First-principles data

rhombohedral Hf2Te3 (R-3, #148) / GGA-PBEsol / DOS near E_F (about ±0.2 eV): 0.424 states/eV per atom
monoclinic Y3CoTe (P2_1/m, #11), (010) face, 3.9 Å thick film / r²SCAN / DOS near E_F (about ±0.2 eV): 0.866 states/eV per atom
orthorhombic Zr5In (Cmmm, #65), (100) face, 8.8 Å thick film / N12 / DOS near E_F (about ±0.2 eV): 1.452 states/eV per atom
rhombohedral Nb4Rh (R-3m, #166), (10-11) face, 11.4 Å thick film / r²SCAN / DOS near E_F (about ±0.2 eV): 0.988 states/eV per atom
hexagonal Co5Cu (P-6m2, #187), (11-20) face, 7.4 Å thick film / HSE (remark: doubtful: the run may have ended in a false, metastable or unconverged electronic or spin state) / DOS near E_F (about ±0.2 eV): 0.195 states/eV per atom / spin polarization P close to the Fermi level: 23.24 % / maximum local spin moment: 2.208 μB
trigonal RuAgCu2 (P3m1, #156), (11-20) face, 8.0 Å thick film / BEEF-vdW / DOS near E_F (about ±0.2 eV): 0.718 states/eV per atom / spin polarization P close to the Fermi level: 5.15 %
CaPt2GeSi (P4/nmm), (100) surface, 10.6 Å film / rev-vdW-DF2 / DOS near E_F (about ±0.2 eV): 0.399 states/eV per atom
IrNiCuAl, (110)-oriented slab, around 8 angstroms thick, outermost aluminum swapped out for platinum / optB86b-vdW / DOS near E_F (about ±0.2 eV): 1.063 states/eV per atom
Pd5BiSe2 (I4/mmm), sheet, 2 layers / DFT-LDA (remark: doubtful) / DOS near E_F (about ±0.2 eV): 0.594 states/eV per atom
rhombohedral LaRuCo2 (R3m, #160), (11-20) face, 4.1 Å thick film / AM05 / DOS near E_F (about ±0.2 eV): 1.666 states/eV per atom / spin polarization P close to the Fermi level: -48.46 % / maximum local spin moment: 1.821 μB
Ir2CoGe4, (110)-oriented slab, film thickness ~10 Å, plane indexed on the ordered lattice, Si replacing the outermost Ge atoms / GGA-PBEsol / DOS near E_F (about ±0.2 eV): 0.638 states/eV per atom
monoclinic Pd5Au (C2/m, #12), (100) face, 9.0 Å thick film / MVS / DOS near E_F (about ±0.2 eV): 1.885 states/eV per atom
tetragonal TaMo6 (I4/mmm, #139), (100) face, 6.3 Å thick film / r2SCAN+SOC (remark: doubtful: the cells may differ in a second way, such as a distortion that only some of them made, so their differences needn't come from the stated change) / DOS near E_F (about ±0.2 eV): 0.940 states/eV per atom
LuAu3, (100)-oriented slab, around 7 angstroms thick, outermost gold swapped out for copper / r²SCAN / DOS near E_F (about ±0.2 eV): 0.404 states/eV per atom
AuIn (Cmcm), (001) surface, 6.4 Å film / GGA-PBEsol / DOS near E_F (about ±0.2 eV): 0.473 states/eV per atom
trigonal NbTi2SiC4 (P3m1, #156), (11-20) face, 4.9 Å thick film / r²SCAN / DOS near E_F (about ±0.2 eV): 0.214 states/eV per atom
monoclinic Ni4Au2Si7 (C2/m, #12), (001) face, 22.4 Å thick film / GGA-PBEsol / DOS near E_F (about ±0.2 eV): 0.318 states/eV per atom
MoSi2-type Au2Al, (101) face, 9.3 Å thick film / MS0 / DOS near E_F (about ±0.2 eV): 0.323 states/eV per atom
BaInP, (100) film, about 8 Å thick (on the ordered crystal's own axes), with Sr for the outermost Ba / BEEF-vdW (remark: doubtful) / DOS near E_F (about ±0.2 eV): 0.307 states/eV per atom
tetragonal Nb6PtGa (I4/mmm, #139), (100) face, 7.1 Å thick film / HSE / DOS near E_F (about ±0.2 eV): 0.812 states/eV per atom
trigonal Pd2NiSb6 (P-31m, #162), (11-20) face, 13.2 Å thick film / SCAN+rVV10 / DOS near E_F (about ±0.2 eV): 0.404 states/eV per atom
tetragonal MgZr3Co2 (P4/mmm, #123) / HSE / DOS near E_F (about ±0.2 eV): 0.524 states/eV per atom / spin polarization P close to the Fermi level: 6.86 % / maximum local spin moment: 1.680 μB
NiRhF6 (R-3), (10-10) surface, 5.7 Å film / GGA-PBEsol / DOS near E_F (about ±0.2 eV): 0.706 states/eV per atom / spin polarization P close to the Fermi level: -89.06 % / maximum local spin moment: 1.735 μB
CoPt2O6 (P-31m), (11-20) surface, 10.2 Å film / r²SCAN / DOS near E_F (about ±0.2 eV): 0.358 states/eV per atom / spin polarization P close to the Fermi level: -77.15 % / maximum local spin moment: 2.772 μB